DFT results

Within r2SCAN, ErCo3Ga2 in P6/mmm (remark: 4f moments left out) is found to have a largest atomic magnetic moment of 1.85 μ_B, a μ0M of 0.00 T, a magnitude of the spin polarization at the Fermi level of 0.00 % and an energetic preference for ferromagnetism over the lowest-lying alternative ordering of -14 meV per magnetic atom.